Computed values

Compound  Space group  Case  Theory  Result
GeSi9  I-4m2  -  PBEsol  hole effective mass m$_h$* harmonically averaged over directions 0.206 m_e
ordered W$_{0.8}$Mo$_{0.2}$N  P-6m2  ε_[0001] = -0.5%, uniaxial  r²SCAN  lattice constant a 2.863 angstrom; length of lattice vector c 14.39 angstrom; density 14.65 g/cm³; avg. NN distance r$_{NN}$ 2.178 angstrom; minimum first-shell coordination distance d$_{min}$ of W 2.149 angstrom; longest W–neighbour distance in the first coordination sphere 2.199 angstrom